wurtzite cadmium(II) telluride (#186), +1.5% shear strain between [11-20] and [1-100] by LDA => lowest zone-center optical phonon frequency (negative if imaginary) 24.67 cm⁻¹
MgLa2Y (P4mm), +1.6% biaxial strain in the (001) plane, other dimensions held by r2SCAN => lowest zone-center optical phonon frequency (negative if imaginary) 62.32 cm⁻¹